DFT results

CoNiCuIn in Pmmm by HSE06 (remark: doubtful: the cell and its end members may not have kept one structure) -> energy of mixing from Ni2CuIn and Co2CuIn in the P4/mmm structure -15.11 meV/atom
Co3NiCu2In2 in Fmmm, No. 69 by PBEsol (remark: doubtful: the cell and its end members may not have kept one structure) -> energy of mixing from Ni2CuIn and Co2CuIn in the P4/mmm structure 7.042 meV/atom